Within PBEsol+D3(BJ), GaAlB<sub>2</sub>P<sub>4</sub> (Amm2) (remark: without LO-TO splitting) is found to have a highest-frequency Γ mode without LO–TO splitting of 683 cm⁻¹.
WAl (Cmcm) was studied in PET-MAD-S 1.6 (machine-learned potential), where its frequency of the lowest Γ-point optical mode (negative values denote imaginary frequencies) equals -70.14 cm⁻¹.